LaNiO2 [P4/mmm], biaxially strained by -3% in the (100) plane, cell otherwise fixed by PBEsol => net magnetization 0.00 μB/atom
PbSc2RuO6 [R3] by HSE06 => net magnetization 0.20 μB/atom
FePdPt2 [P4/mmm] by PBEsol => net magnetization 1.06 μB/atom
CoNi7 [Fm-3m] by HSE06 => net magnetization 0.94 μB/atom